DFT results

Q: What does GGA-PBEsol give for La(Ba) in BaCeI4 (space group C2/c, No. 15) (on 1 of 4 sublattice sites)?
A: The net spin moment of the cell is 5.711 μB, the largest spin moment on one atom is 1.093 μB, the density of states within about 0.4 eV of the Fermi level is 1.648 states/eV per atom and the spin polarisation near the Fermi level is 65.94 %.

Task: estimate the r2SCAN+D3(BJ) result for B(Se) (site 2 of 2) in epsilon-InSe (space group P-6m2, No. 187) (on 1 of 16 sublattice sites).
Answer: net spin moment of the cell 1 μB

Q: What does optB88-vdW give for Cr(Ti) in ramsdellite-type TiO2 (on 1 of 8 sublattice sites)?
A: The net spin moment of the cell is 2 μB and the largest spin moment on one atom is 1.852 μB.

Task: estimate the GGA-PBEsol result for neutral Mo(Ni) in double perovskite Ba2MoNiO6 (space group Fm-3m, No. 225) (periodic cell with 40 atoms) (remark: not the ground state).
Answer: net spin moment of the cell 8 μB and largest spin moment on one atom 1.506 μB

Task: estimate the GGA-PBEsol result for Re substituting for Ge in beta-Ge3N4 (space group P63/m) (1 in 18).
Answer: net spin moment of the cell 1.003 μB

Task: estimate the GAM result for Re(Mo) (site 3 of 4) in WMo4S8Se2 (space group Cm, No. 8) (on 1 of 12 sublattice sites) (remark: doubtful).
Answer: net spin moment of the cell 0.423 μB and largest spin moment on one atom 0.160 μB

Task: estimate the HSE06 hybrid DFT result for Bi(Se) in MgHgZn2Se4 (space group I-42m, No. 121) (on 1 of 16 sublattice sites) (remark: doubtful).
Answer: net spin moment of the cell 0.000 μB and largest spin moment on one atom 0.000 μB

Task: estimate the HSE06 hybrid DFT result for neutral Li(Co) in spinel LiCo2O4 (periodic cell with 28 atoms).
Answer: net spin moment of the cell 6 μB and largest spin moment on one atom 1.052 μB

Q: What does GGA-PBEsol give for N substituting for O (site 2 of 3) in Ni3V2O8 (space group Cmce) (1 in 16)?
A: The net spin moment of the cell is 11 μB and the largest spin moment on one atom is 1.466 μB.

Task: estimate the GGA-PBEsol result for Ni(Ag) in chalcopyrite AgAlSe2 (space group I-42d, No. 122) (on 1 of 8 sublattice sites).
Answer: net spin moment of the cell 0.998 μB and largest spin moment on one atom 0.732 μB

Task: estimate the HLE17 result for In(Sn) in SrSnTeO6 (space group P312, No. 149) (on 1 of 6 sublattice sites).
Answer: net spin moment of the cell 1 μB and largest spin moment on one atom 0.102 μB

Task: estimate the GGA-PBEsol result for a neutral Mg vacancy (6-fold site) in MgZnSnO4 (space group Cm) (28-atom cell).
Answer: net spin moment of the cell 1.998 μB and largest spin moment on one atom 0.596 μB

Q: What does DFT-LDA give for neutral Sn(Te) (site 1 of 3) in Pb5SnSe3Te3 (space group Cm, No. 8) (periodic cell with 36 atoms) (remark: doubtful: the moment doesn't fit the electron count, so bands are partly filled on this k-mesh)?
A: The net spin moment of the cell is 0.556 μB and the largest spin moment on one atom is 0.184 μB.

Q: What does HSE06+D3(BJ) give for neutral v(Hf) in HfZrVS6 (space group R3, No. 146) (periodic cell with 36 atoms)?
A: The net spin moment of the cell is 0.000 μB and the largest spin moment on one atom is 0.003 μB.

Task: estimate the DFT-LDA result for N(O) (site 2 of 3) in TeO2 (space group Ima2, No. 46) (on 1 of 32 sublattice sites).
Answer: net spin moment of the cell 0.999 μB and largest spin moment on one atom 0.130 μB

Q: What does r2SCAN meta-GGA give for Sb substituting for Si in γ-Y2Si2O7 (space group P21/c) (1 in 8)?
A: The net spin moment of the cell is 1 μB and the largest spin moment on one atom is 0.245 μB.

Task: estimate the PBEsol+SOC result for neutral V(B) (4-fold site) in K3B6O10Cl (space group R3m, No. 160) (periodic cell with 60 atoms).
Answer: net spin moment of the cell 2.999 μB, largest spin moment on one atom 0.563 μB and largest orbital moment on one atom, in size 0.008 μB

Task: estimate the N12 result for S(As) in ordered AlP0.5As0.5 (space group Pca2_1, No. 29) (on 1 of 8 sublattice sites).
Answer: net spin moment of the cell 0.926 μB and largest spin moment on one atom 0.058 μB

Task: estimate the r2SCAN+D3(BJ) result for Te substituting for As in Rb2NaAs (space group P63/mmc) (1 in 8) (remark: doubtful).
Answer: net spin moment of the cell 0.250 μB and largest spin moment on one atom 0.007 μB

Task: estimate the r2SCAN meta-GGA result for neutral V(Fe) in LiTl2FeF6 (space group Fm-3m, No. 225) (periodic cell with 40 atoms).
Answer: net spin moment of the cell 14 μB and largest spin moment on one atom 4.149 μB

Task: estimate the revTPSS result for Br substituting for Se (site 1 of 2) in Li2BaSiSSe3 (space group Cm) (1 in 12).
Answer: net spin moment of the cell 1 μB and largest spin moment on one atom 0.263 μB

Task: estimate the DFT-LDA result for B(C) in MgCN2 (space group P6_3/mmc, No. 194) (25% B doping) (remark: doubtful).
Answer: net spin moment of the cell 0.266 μB and largest spin moment on one atom 0.152 μB

Task: estimate the DFT-LDA result for Cr(Pt) in PtBr2I2 (space group C2/m, No. 12) (on 1 of 5 sublattice sites) (remark: doubtful: the moment doesn't fit the electron count, so bands are partly filled on this k-mesh).
Answer: net spin moment of the cell 2.119 μB and largest spin moment on one atom 2.849 μB

Task: estimate the GGA-PBEsol result for N(O) (next to 1 Mg, 2 Sn and 1 Zn) in MgZn3Sn2O8 (space group C2/m, No. 12) (on 1 of 16 sublattice sites).
Answer: net spin moment of the cell 0.946 μB and largest spin moment on one atom 0.472 μB

Q: What does r2SCAN meta-GGA give for neutral V(As) in monazite-type LaAsO4 (space group P2_1/c, No. 14) (periodic cell with 24 atoms)?
A: The net spin moment of the cell is 1 μB and the largest spin moment on one atom is 0.318 μB.

Task: estimate the vdW-DF result for Ir substituting for Ni in BaNiO2 (space group Cmcm) (12.5% Ir).
Answer: net spin moment of the cell 0.998 μB and largest spin moment on one atom 0.353 μB

Q: What does r2SCAN+rVV10 give for Se(Ni) in 2H-BaNiO3 (space group P6_3/mmc, No. 194) (on 1 of 6 sublattice sites)?
A: The net spin moment of the cell is 2 μB and the largest spin moment on one atom is 0.806 μB.

Q: What does TM give for Co substituting for Li in LiScHf2O6 (space group R3) (1 in 4)?
A: The net spin moment of the cell is 2 μB and the largest spin moment on one atom is 1.942 μB.

Task: estimate the HSE06 hybrid DFT result for Er substituting for In (site 2 of 2) in In2Al3N5 (space group R3m) (1 in 6).
Answer: net spin moment of the cell 3 μB and largest spin moment on one atom 2.966 μB

Task: estimate the r2SCAN meta-GGA result for a neutral As interstitial in GaAl3As4 (space group Cm) (32-atom cell).
Answer: net spin moment of the cell 1 μB and largest spin moment on one atom 0.319 μB

Q: What does WC give for Fe substituting for Cr (site 2 of 2) in MnCr2SnO6 (space group R3) (1 in 8)?
A: The net spin moment of the cell is 6 μB and the largest spin moment on one atom is 4.331 μB.

Task: estimate the SOGGA result for neutral V(Cr) (site 1 of 2) in Ag2Cr3TaS8 (space group P2/m, No. 10) (periodic cell with 28 atoms) (remark: not the ground state).
Answer: net spin moment of the cell 12 μB and largest spin moment on one atom 2.703 μB